Calculated properties

r2SCAN meta-GGA run on CrFe2Co in P4/mmm, No. 123 finished: volume per atom = 11.7 Å^3/atom
r2SCAN+U+rVV10 run on Tl2WOCl5 in I4mm, No. 107 finished: mean Bader charge on thallium atoms = 0.81 e, mean Bader charge on tungsten atoms = 2.46 e, mean Bader charge on oxygen atoms = -0.91 e, mean Bader charge on chlorine atoms = -0.63 e
r2SCAN meta-GGA run on TiZnAl in P-6m2 finished: E_f = -0.36 eV/atom
r2SCAN meta-GGA run on Sr8IrIn2 in C2/m, No. 12 finished: bulk modulus K = 22 GPa